DFT results

| formula | space group | system | method | average outward displacement of the defect's nearest neighbors [Å] | largest displacement of a host atom [Å] |
|---|---|---|---|---|---|
| CaSb3 | C2/m | neutral Ca vacancy, 32-atom cell | r2SCAN meta-GGA | -0.034 | 0.227 |
| ScAlN2 | R3m | neutral N vacancy (next to 3 Al and 1 Sc), 32-atom cell | r2SCAN meta-GGA | 0.035 | 0.068 |
| ordered Rb1.5K0.5ZnGe | Pm, No. 6 | neutral V_Ge defect (site 2 of 2), 32-atom cell | r2SCAN meta-GGA | -0.082 | 0.427 |
| Ba4CaSn3O12 | Im-3m, No. 229 | neutral Ca_Sn defect, 40-atom cell | DFT (PBEsol) | 0.107 | 0.119 |
| ordered W0.75Mo0.25S0.25Se1.75 | Pm, No. 6 | neutral V_Se defect (site 3 of 7), 24-atom cell | r2SCAN+rVV10 | -0.079 | 0.098 |
| ordered SnS1.2Se0.8 | P-3m1, No. 164 | neutral V_Se defect (site 2 of 2), 45-atom cell | r2SCAN+D3(BJ) | 0.032 | 0.604 |
| Al6AsSb5 | Pmm2, No. 25 | neutral As_Al defect (site 4 of 4), 48-atom cell | r2SCAN meta-GGA | 0.123 | 0.246 |
| Sr2Rh4CuSb3 | P-4m2 | neutral Sr vacancy, 30-atom cell | r2SCAN meta-GGA | -0.024 | 0.132 |
| HgZn2SSe2 | Pm, No. 6 | neutral Hg_S defect (next to 3 Hg and 1 Zn), 24-atom cell | r2SCAN meta-GGA | -0.023 | 0.940 |
| Ga3Al5P7As | R3m | neutral P vacancy (site 3 of 7), 48-atom cell | r2SCAN meta-GGA | -0.153 | 0.449 |
| ordered Cd0.4Hg0.2Zn0.4S | Cm, No. 8 | neutral V_Zn defect (site 1 of 2), 30-atom cell | r2SCAN meta-GGA | -0.014 | 0.162 |
| W2Re2SSe7 | P1 | neutral W-on-Se antisite (site 3 of 7), 24-atom cell | r2SCAN+rVV10 | 0.039 | 0.344 |
| BaY3Ru | P63/mmc, No. 194 | neutral V_Y defect, 30-atom cell | r2SCAN meta-GGA | -0.093 | 0.222 |
| Sc3Rh4Ga | R-3m, No. 166 | neutral Ga_Sc defect (14-fold site), 32-atom cell | r2SCAN meta-GGA | -0.040 | 0.169 |
| Hf2WGa2 | P4/mbm, No. 127 | neutral W_Hf defect, 30-atom cell | r2SCAN meta-GGA | -0.045 | 0.075 |
| Ga2Al3N4P | R3m, No. 160 | neutral V_N defect (site 2 of 4), 30-atom cell | r2SCAN meta-GGA | -0.158 | 0.517 |
| ordered Mg0.125Cd0.125Zn0.75O | P3m1, No. 156 | neutral V_Zn defect (site 2 of 2), 32-atom cell | r2SCAN meta-GGA | 0.163 | 0.310 |
| BaYCu2Ge2 | P-3m1, No. 164 | neutral V_Y defect, 24-atom cell | r2SCAN meta-GGA | -0.134 | 0.171 |
| In2GaP2As | Cm | neutral In vacancy (site 1 of 4), 36-atom cell | r2SCAN meta-GGA | -0.072 | 0.296 |
| Cd3Zn5S5Se3 | Cm | neutral Zn vacancy (site 4 of 5), 32-atom cell | r2SCAN meta-GGA | 0.019 | 0.102 |
| FrRb2Au3 | P4/mmm | neutral Fr vacancy, 24-atom cell | r2SCAN meta-GGA | 0.178 | 0.530 |
| Rb2KAs | P63/mmc | neutral As vacancy, 32-atom cell | r2SCAN meta-GGA | 0.168 | 0.269 |
| Sr3VN3 | Cmcm | neutral N vacancy (site 1 of 2), 28-atom cell | HSE06 hybrid DFT | 0.217 | 0.217 |
| Zr4InN | P2/m | neutral Zr vacancy (site 3 of 5), 24-atom cell | r2SCAN meta-GGA | -0.011 | 0.125 |